Simulation summary

When an interfacial N dangling bond backed by two Si and one Ga, with H added, in Si3N4 on the polar faces of GaN (1.3 Å deep in a-Si3N4 on Ga-face GaN (0001), interface 1) is calculated with r²SCAN (remark: one site in one model; this method missed its lab check), the length of the N-H bond, charge 0 is 1.047 angstrom, the harmonic N-H stretch wavenumber, charge state 0 is 2939 cm-1, the anharmonic N–H stretch-mode frequency at charge state 0 is 2607 cm-1, the harmonic N-D stretch wavenumber at charge state 0 is 2147 cm-1 and the anharmonic N-D stretch wavenumber at charge state 0 is 1975 cm-1.